Computed values

| formula | space group | method | volume [Å^3/atom] |
|---|---|---|---|
| triclinic ZnP | P1̄, no. 2 | r²SCAN | 18.2 |
| hexagonal PtHfGe | P6̄2m, no. 189 | PET-MAD-S 1.6 (machine-learned potential) | 17.0 |